Calculated properties

In3GaTe4 (I-42m) by r2SCAN+rVV10 → net spin moment 0.00 μ_B/atom
Na2SnTe4 (P21/c) by r2SCAN → net spin moment 0.00 μ_B/atom
ScNiGa5 (P4/mmm) by r2SCAN → net spin moment 0.00 μ_B/atom
YCuSi (P63/mmc) by r2SCAN → net spin moment 0.00 μ_B/atom
CuMn2O6 (P-31m) by r2SCAN+U+rVV10 → net spin moment 0.33 μ_B/atom
MgCdO2 (I41/amd) by r2SCAN → net spin moment 0.00 μ_B/atom
Dy3Ni2Ge3 (Cmcm) by r2SCAN (remark: 4f moments left out) → net spin moment 0.00 μ_B/atom
Sc2TiO5 (Cmc21) by r2SCAN0 → net spin moment 0.00 μ_B/atom
ScCo2Si2 (I4/mmm) by r2SCAN → net spin moment 0.00 μ_B/atom
B2 CaHg by revTPSS → net spin moment 0.00 μ_B/atom
Ca2VO3 (P-3m1) by r2SCAN+U → net spin moment 0.00 μ_B/atom
MgGa (I41/a) by PBEsol → net spin moment 0.00 μ_B/atom
La3Ge (P42/n) by PBEsol → net spin moment 0.00 μ_B/atom
Zr9Mo4Ni (P63/mmc) by r2SCAN → net spin moment 0.00 μ_B/atom
anti-ThCr2Si2-type La2BiO2 by r2SCAN → net spin moment 0.00 μ_B/atom
TiPdSi (Pnma) by r2SCAN → net spin moment 0.00 μ_B/atom